formula & method & remark & result \\
\hline
Fm-3m Na2Se(111) on R-3 ZnPtF6(01-12) & r2SCAN+rVV10 & - & work of separation per unit area 0.42 J m-2; minimum atom–atom distance between film and substrate 2.23 angstrom; interface dipole potential -2.43 eV \\
amorphous HfO$_{2}$ with a SrTi metal gate & r2SCAN & a learned potential made the glass & Φ$_{m}$ of the separated electrode 2.782 eV; W$_{sep}$ (unrelaxed) 2.944 J m-2 \\